First-principles data

compound & case & method & remark & homogeneous-switching coercive field from the path's steepest slope, forward [MV/cm] & intrinsic coercive field for backward switching, from the steepest slope of the energy path [MV/cm] \\
\hline
polar orthorhombic (Pca21) HfO2 with Ti on 6.25% of the cation sites & (001) film at -2% biaxial strain, one quasi-random Hf30Ti2O64 cell, uniform polarization reversal with oxygen crossing the cation planes, through Pbcm & LDA & the same calculation in r2SCAN+rVV10 missed its lab check; real films switch at far lower fields & 20.7 & 20.5 \\
wurtzite AlN containing 66.7 at.% gallium relative to total cations & stress-free, one quasi-random Ga32Al16N48 cell, uniform polarization reversal through the layered hexagonal structure & r²SCAN & the same calculation in r2SCAN+rVV10 missed its lab check; real films switch at far lower fields & 43.6 & 43.5 \\
polar orthorhombic (Pca21) HfO2 with Al on 18.8% of the cation sites and compensating vacancies on 4.69% of the O sites & stress-free, one quasi-random Hf26Al6O61 cell, uniform polarization reversal with oxygen crossing the cation planes, through Pbcm & r²SCAN+rVV10 & this method missed its lab check; the polar phase is strongly distorted; real films switch at far lower fields & 20.4 & 20.5 \\
Pca2₁ HfO2 with Y on 12.5% and Ta on 12.5% of the cation sites & stress-free, one quasi-random Hf24Y4Ta4O64 cell, uniform polarization reversal through the tetragonal structure & LDA & the same calculation in r2SCAN+rVV10 missed its lab check; real films switch at far lower fields & 13.5 & 14.8 \\
wurtzite AlN containing 27.1 at.% scandium relative to total cations & (0001) film at +1% biaxial strain, one quasi-random Al35Sc13N48 cell, uniform polarization reversal through the layered hexagonal structure & PBEsol & the same calculation in r2SCAN+rVV10 missed its lab check; real films switch at far lower fields & 18.1 & 17.8 \\
wurtzite GaN containing 8.33 at.% scandium relative to total cations & (0001) film at -2% biaxial strain, one quasi-random Ga44Sc4N48 cell, uniform polarization reversal through the layered hexagonal structure & LDA & the same calculation in r2SCAN+rVV10 missed its lab check; real films switch at far lower fields & 52.1 & 52.3 \\
Pca2₁ Hf0.5Zr0.5O2 with 6.25% Sc on cation sites, compensated by vacancies on 1.56% of O sites & (001) film at +1% biaxial strain, one quasi-random Hf15Zr15Sc2O63 cell, uniform polarization reversal with the polar and spacer layers swapping roles & r²SCAN+rVV10 & this method missed its lab check; real films switch at far lower fields & 23.7 & 29.5 \\
Ga–Sc co-doped polar o-phase ZrO2 (Pca2_1) with Ga on 6.25% and Sc on 6.25% of cation sites, compensated by vacancies on 3.12% of O sites & stress-free, one quasi-random Zr28Ga2Sc2O62 cell, uniform polarization reversal with the polar and spacer layers swapping roles & r²SCAN+rVV10 & this method missed its lab check; the polar phase is strongly distorted; real films switch at far lower fields & 6.8 & 5.0 \\